A bismuth-for-niobium substitution (site 1 of 2) in HfZrNb2N4 (No. 156) (sublattice concentration 1/8) was studied in DFT-PBEsol, where its DOS within ~0.4 eV of EF equals 0.288 states/eV per atom. Within DFT (LDA), a neutral Hf-on-Te antisite (site 4 of 4) in Hf3TiSe4Te4 (P3m1) (36-atom cell) is found to have a DOS within ~0.4 eV of EF of 0.501 states/eV per atom. A neutral cobalt vacancy (site 1 of 5) in IrCo14Ni (No. 123) (32-site supercell) was studied in DFT-r2SCAN, where its DOS within ~0.4 eV of EF equals 0.828 states/eV per atom, its DOS spin polarization near EF equals -65.69 %, its total spin magnetic moment of the cell equals 53.59 μ_B and its highest spin moment of any atom equals 2.003 μ_B. Within DFT-PBEsol, a titanium-for-hafnium substitution (site 3 of 3) in Hf5In (No. 123) (sublattice concentration 1/20) is found to have a DOS within ~0.4 eV of EF of 1.071 states/eV per atom. La2Ni4InGa3 (No. 115) was studied in HSEsol, where its DOS within ~0.4 eV of EF equals 0.565 states/eV per atom. Al substituting for Pt in Y2Pt (Pnma) (1 in 8) was studied in vdW-DF3-opt1, where its DOS within ~0.4 eV of EF equals 0.940 states/eV per atom. TaSn3S2Se6 (No. 10) was studied in HSE06+D3(BJ), where its DOS within ~0.4 eV of EF equals 0.132 states/eV per atom. Within DFT-PBEsol, a neutral Ge vacancy (site 2 of 2) in Y8Ge5S (I-4) (28-atom cell) is found to have a DOS within ~0.4 eV of EF of 0.771 states/eV per atom.